1. NaAcPb2Se2S2 in Imm2: r2SCAN+rVV10 mixing energy relative to NaAcPb$_{2}$S$_{4}$ and NaAcPb$_{2}$Se$_{4}$ in the I4/mmm structure 7.340 meV atom⁻¹